Calculations on COSe (R3m, rhombohedral) with HSE06+D3(BJ) yield a B_0 of 6 GPa.
Calculations on BiO2 (C2/c, monoclinic) (+1.5% (100) biaxial strain) with HSE06 yield a theoretical minimum direct band gap of 2.388 eV, a strain-induced change in total energy of 1.304 meV atom⁻¹ and an average of the two in-plane principal stresses (tension taken as positive) of 1.732 GPa. In experiments on unstrained BiO2 (monoclinic, C2/c), the optical gap is 2.0 eV (powder, UV-Vis diffuse reflectance).
With r²SCAN, we obtain for Cr3NiAl4 (P4/mmm) a D_calc of 5.020 g/cc, a mean NN distance of 2.575 Å, a lattice parameter along the a axis of 2.993 Å, a unit-cell edge length c of 11.91 Å and an average distance from the Ni site to its 8 nearest neighbors of 2.522 Å.
Calculations on Pb5SnSe6 (P-3m1, trigonal) (uniaxially strained by +1% along [0001]) with GFN1-xTB (tight binding) yield a mean atomic volume of 25.4 Å³/atom.
Calculations on RhCoNi2Pt2 (P1, triclinic) (lattice fixed to that of RhCoNi2Ag2) with PBEsol yield a DOS near E_F (about ±0.2 eV) of 1.381 states/eV per atom, a DOS spin polarization near E_F of -51.45 % and a maximum spin magnetic moment on a single atom of 2.018 Bohr magnetons.
Calculations on alpha-Bi2O3 (uniaxially strained by -2% along [100]) with evGW0@r2SCAN yield a theoretical minimum direct band gap of 3.610 eV. Experiment gives unstrained Bi2O3 (β, tetragonal, P-421c) a band gap of 2.58 eV.
With r2SCAN+rVV10, we obtain for C10H7As3 (P-1, triclinic) a mean atomic volume of 13.0 Å³/atom.
Calculations on NbV2Ge (Ama2, orthorhombic) with PBEsol (remark: without LO-TO splitting) yield a highest-frequency Γ mode without LO–TO splitting of 256 cm^-1.
With PBEsol+DMFT, we obtain for Ba2Fe2OSe2Cl2 (I4/mmm, tetragonal) a theoretical band gap E_g of 2.02 eV.
Calculations on CaGa2 (P6/mmm, hexagonal) with PBEsol+SOC yield a DOS near E_F (about ±0.2 eV) of 0.431 states/eV per atom and an avg. Fermi velocity v_F of 7.214 10⁵ m/s.
Calculations on Zn2Si (Fm-3m, cubic) with HSE06 yield a DOS near E_F (about ±0.2 eV) of 0.152 states/eV per atom and an avg. Fermi velocity v_F of 11.25 10⁵ m/s.
With PBEsol, we obtain for YCr2AlO6 (R3) a mean atomic volume of 10.2 Å³/atom.